formula; space group; case; experimental value; functional; calculated smallest direct gap [eV]
LiNbO3-type MgSiO3; -; uniaxial [0001] strain of +3%, laterally clamped; unstrained MgSiO3 (enstatite, Pbca): band gap = 8.8 eV (300 K, normal-incidence specular reflectance); HSE06@PBE; 6.461
WMoTe4; P-6m2, hexagonal; -; -; DFT (PBEsol); 0.918
Ge2TeSe; -; 2D form; -; HSE06@PBE; 1.198
NaMgP; P63mc, hexagonal; -; -; PBE+D3(BJ); 0.968
HfZrO4; P-4m2, tetragonal; -2% strain applied along the [100] axis; -; vdW-DF2; 4.250
HgSnS2; R3m, rhombohedral; -; -; HSE06@PBE; 1.094
BaSrHfZrO6; F-43m, cubic; -; -; DFT (PBE); 3.419
Cd6S3Se2Te; Cm, monoclinic; -0.5% strain applied along the [001] axis; -; HSE06@PBE; 1.304
GeSiO4; P21, monoclinic; uniaxial [001] strain of +1.6%, laterally clamped; -; DFT (PBEsol); 4.141
LuGa2AlO6; R3; -; -; AM05; 3.290
Mg2SnSe2Te; P3m1; at 1.5 GPa; -; HSE06@PBE; 1.565
MgPb2S2Se; Imm2, orthorhombic; biaxially strained by +1.5% in the (100) plane; -; hybrid DFT (HSE06); 1.710